{"formula": "Ga7P5Sb2", "sg": "R3m", "xc": "r2SCAN+D3(BJ)", "remark": "doubtful: it includes the strain energy of another functional's geometry", "enthalpy of formation [eV atom⁻¹]": -0.35}
{"formula": "tetragonal AlMoTi2", "sg": "P4/mmm", "xc": "WC", "enthalpy of formation [eV atom⁻¹]": -0.35}
{"formula": "rhombohedral Al2In3P4As", "sg": "R3m", "xc": "SOGGA11", "enthalpy of formation [eV atom⁻¹]": -0.38}
{"formula": "hexagonal TiTe2", "sg": "P6_3mc", "xc": "rev-vdW-DF2", "enthalpy of formation [eV atom⁻¹]": -0.71, "lab value": "TiTe2 (P-3m1): formation enthalpy = -50.9 kcal/mol, or -0.736 eV/atom"}
{"formula": "trigonal Ga3B5N7P", "sg": "P3m1", "xc": "SevenNet-0 (machine-learned potential)", "enthalpy of formation [eV atom⁻¹]": -0.47}
{"formula": "cubic CuNiMg2", "sg": "Fm-3m", "xc": "LDA", "enthalpy of formation [eV atom⁻¹]": -0.09}
{"formula": "hexagonal MoO3", "sg": "P6/mmm", "xc": "r2SCAN", "enthalpy of formation [eV atom⁻¹]": -1.72, "lab value": "MoO3 (orthorhombic MoO3 type, Pnma): formation enthalpy = -180.3 kcal/mol (298 K)"}
{"formula": "hexagonal AlNaAsH", "sg": "P6_3mc", "xc": "MACE-MPA-0 (machine-learned potential)", "enthalpy of formation [eV atom⁻¹]": -0.46}
{"formula": "Pb3S2Te", "sg": "P-3m1", "case": "P3m1 order with 33% unlike pairs", "xc": "TPSS", "remark": "doubtful: it includes the strain energy of another functional's geometry", "enthalpy of formation [eV atom⁻¹]": -0.49}
{"formula": "VI3", "sg": "C2/m", "xc": "rVV10", "enthalpy of formation [eV atom⁻¹]": -0.86, "lab value": "VI3 (phase not stated): formation enthalpy = -64.7 kcal/mol (298 K)"}
{"formula": "tetragonal Mo2PbBaO8", "sg": "I-4", "xc": "HSE06", "enthalpy of formation [eV atom⁻¹]": -2.22}
{"formula": "tetragonal Ge4SSe2Te", "sg": "I-42m", "xc": "r2SCAN", "enthalpy of formation [eV atom⁻¹]": 0.16}
{"formula": "TlSe-type In0.5Ga0.5Se", "sg": "I4/mcm", "case": "initially I4cm", "xc": "LDA", "remark": "doubtful: it includes the strain energy of another functional's geometry", "enthalpy of formation [eV atom⁻¹]": -0.48}
{"formula": "triclinic SnZrHf2S8", "sg": "P1", "case": "P1 ordering", "xc": "r2SCAN+D3(BJ)", "enthalpy of formation [eV atom⁻¹]": -1.53}
{"formula": "monoclinic ZnCdMg2O4", "sg": "Pm", "xc": "r2SCAN", "remark": "doubtful: it includes the strain energy of another functional's geometry", "enthalpy of formation [eV atom⁻¹]": -2.15}
{"formula": "tetragonal ZnNa2GeTe4", "sg": "I-4", "xc": "MS2", "remark": "doubtful: it includes the strain energy of another functional's geometry", "enthalpy of formation [eV atom⁻¹]": -0.50}